Simulation summary

* HfO2, recoiling O atom, monoclinic baddeleyite structure, axes a < b < c, β = 99°, bonded to 4 Hf, 192-atom cell at 0 K, kicked about 3° off [-100], 43° from pointing at a bonded neighbour, on a line that passes 1.2 Å from the O atom 2.2 Å ahead: r2SCAN molecular dynamics (remark: not checked against measurements) excess energy of the relaxed damaged cell over the undamaged cell following a recoil of 20.6 eV 5.26 eV
* RuAl (Pm-3m), dissolved Sn, rich limits set by the pure elements or spontaneous vacancies, ignoring other compounds: optB86b-vdW on r2SCAN geometries (remark: the same calculation in r2SCAN missed its lab check; may not be converged with the cell's size; this route is in doubt) equilibrium activation energy for diffusion by the Ru vacancy mechanism, relative to its most stable site (Ru-rich limit) 5.04 eV, activation energy for Ru-vacancy-mediated diffusion at equilibrium under Al-rich conditions, referenced to the most stable site 2.58 eV
* amorphous SiO2 with 4.1 OH per nm², MoO2Cl2 adsorbed on a full inhibitor layer of butyltrihydroxysilane (bound by Si(nBu)(OH)3 + H* → SiC4H11O2* + H2O; 2.8 per nm²), 1.45 nm² cell: transition-state theory on optB88-vdW//r2SCAN+rVV10 (remark: not checked against measurements; one patch of a glass that a learned potential made; the slab has a lower form; with estimated vibrations) Arrhenius E_des for intact molecular desorption at 400 °C 1.03 eV, log10 k_des (k_des in s⁻¹) for desorption of the intact molecule at 250 °C 8.1, log10 k_des (k_des in s⁻¹) for desorption of the intact molecule at 400 °C 10.3, log10 k_des (k_des in s⁻¹) for desorption of the intact molecule at 550 °C 11.7
* MoO2Cl2 on clean amorphous InGaZnO4, coverage 0.86 per nm², intact: r2SCAN+rVV10 (remark: partly dissociated, with a bond stretched by over 18%; one small patch, and a learned potential made the glass; at best metastable, as a reacted form is lower in r2SCAN+rVV10) deformation energy of the surface 1.26 eV, E(adsorbate in adsorbed geometry) − E(relaxed free adsorbate) 2.86 eV, ΔE_int of the deformed adsorbate and slab -7.19 eV, ΔE_c,nl on adsorption (nonlocal dispersion term) -0.53 eV, zero-point vibrational energy difference upon adsorption 0.04 eV, highest harmonic vibrational frequency of the adsorbate 1032 cm^-1
* electron-attachment-induced CO loss from gas-phase Ni(CO)(PF3) giving Ni(PF3)⁻: PBE0-D3(BJ)//ωB97X-D3(BJ) (remark: not checked against measurements) reaction threshold energy from thermochemistry at 0 K 1.12 eV
* amorphous In-Ga-Zn-O (In:Ga:Zn = 10:1:1), In atom (bonded to 6 O at 2.05 to 2.32 Å), defect-free, quenched sample 1: HSE06 on r2SCAN geometries (remark: such values missed their lab check, which had only other elements; a learned potential made the glass) ¹¹⁵In nuclear quadrupole coupling constant (C_Q) -191 MHz
* bulk ZnO (P63mc), etch reaction ZnO(s) + 2 HCl(g) + 2 pyridine(g) → ZnCl2(py)2(g) + H2O(g) (py = pyridine): HSE06-D3(BJ)//r2SCAN+rVV10 (remark: only r2SCAN+rVV10 has a lab check's verdict) energy change of the overall reaction per etched atom -2.10 eV
* substitutional F atom in the top layer of Ru(0001), F relaxes off the site: RPBE on rescaled rev-vdW-DF2 geometries (remark: the same calculation in rev-vdW-DF2 missed its lab check on pure metals) E_sub (F from HF(g) − ½H2(g), Ru to Ru(s)) 0.93 eV, segregation energy relative to the equivalent site 4.2 Å below the surface (negative if this site is favored) -3.66 eV
* aqueous conversion of [Cu(H2O)4]⁺ (tetrahedral, singlet) to [Cu(H2O)2]⁺ (linear, singlet), balanced by liquid water: PBE0-D3(BJ)/SMD//B3LYP-D4 with no outer waters (remark: not checked against measurements) ΔG⦵ at 25 °C -2.3 kJ/mol
* CH3C(O)2CC(CH2)O* → CH3C(O)O* + CH2C(C)O* on Mo(111): r2SCAN+rVV10//rev-vdW-DF2 (remark: the same calculation in rev-vdW-DF2 missed its lab check) reaction barrier measured from the adsorbed reactant 0.56 eV
* CF2C(O)CHC(CF2)O* → CF2C(O)CHC(CF)O* + F* on Cu(111): optB88-vdW//rev-vdW-DF2 (remark: the same calculation in rev-vdW-DF2 missed its lab check) reaction barrier measured from the adsorbed reactant 0.94 eV
* amorphous oxide of In and Ga in the atomic ratio 1:2, O atom (bonded to 1 In and 2 Ga; 3.10 Å from the defect) at interstitial H (charge +1; as a hydroxyl; nearest metals Ga at 2.4 Å, In at 2.5 Å, Ga at 2.6 Å, In at 2.7 Å and Ga at 2.8 Å): r2SCAN (remark: not checked against measurements; a learned potential made the glass; without the cell's charged background, about 0.2 eV higher per unit of positive charge; with the core hole its sign may differ) initial-state chemical shift of the O 1s binding energy from its mean in the defect-free film -0.18 eV, change in the atom's initial-state O 1s binding energy on introducing the defect 0.10 eV
* Si-rich antiphase boundary on (1 1 1) with displacement vector 1/2[1 0 0] in fluorite NiSi2: r2SCAN excess volume per area (against the perfect crystal with as many atoms) 0.35 Å, nearest-neighbor Si-Si distance (shortest) 2.41 Å, closest Si-Ni approach 2.28 Å, nearest-neighbor Ni-Ni distance (shortest) 3.79 Å
* Si-I, Ti in an interstitial position (Ti_i), charge +2, spin 1, about C3v symmetry, nucleus: Si with 4 Si at 2.34 to 2.47 Å and 1 Ti at 2.48 Å, 2.48 Å from the atom with the most spin, mean of 3 alike: r2SCAN on HSE06 geometries (remark: the isotropic part lacks core polarization) isotropic HFCC of ²⁹Si 14.9 MHz, anisotropic ²⁹Si hyperfine constant b (A∥ = a + 2b) -1.44 MHz
* N adatom layer on the (211) face of rhodium, 1.07 nm² cell: r2SCAN+rVV10//rev-vdW-DF2 (remark: the surface itself rearranges; lies above a mixture of thinner and denser layers in rev-vdW-DF2; the slab's lower magnetic state isn't used) average formation energy per adsorbate with respect to N2 gas, 11.2 adsorbates/nm² 0.08 eV
* the gas-phase dissociation RhCl2(NH2)⁻ → RhCl(NH2)⁻ + Cl: ωB97M-V//ωB97X-D3(BJ) (remark: not checked against measurements) dissociation energy at 0 K 3.51 eV